At the r2SCAN meta-GGA level, ScB3O6 (C2) shows a Debye sound velocity of 2.98 km s⁻¹, a maximum sound velocity over all directions of 10.85 km s⁻¹, a min. single-crystal sound speed (all directions) of 1.58 km s⁻¹, a characteristic acoustic impedance of the polycrystalline material of 16.9 MRayl and a minimum lattice thermal conductivity at 300 K (Cahill model) of 1.18 W m⁻¹ K⁻¹.
At the HSE06 hybrid DFT level, LiSnCl3 (R3c) shows a calculated bandgap energy of 4.71 eV.
At the r2SCAN meta-GGA level, the (213) surface of Cs2IrOCl5 (I4mm, tetragonal) shows a surface energy γ of 0.12 J/m².
According to r2SCAN meta-GGA, the (103) surface of Cr2Mn3Ga (P4/mmm, tetragonal) has a surface energy γ of 1.43 J/m².
At the r2SCAN meta-GGA level, Pd4As3Se5 (R3, rhombohedral) shows a calculated bandgap energy of 0.00 eV.
According to r2SCAN, averaged at 300 K, over all directions, orthorhombic CaZrO3 has a ⟨mh*⟩ of 2.69 m0.
According to r2SCAN+rVV10, the (100) surface of Ni3Te2 (P21/m) has a surface energy γ of 0.47 J/m².
At the r2SCAN+rVV10 level, Ni4InSb (P-6m2, hexagonal) shows a formation energy of -0.08 eV per atom.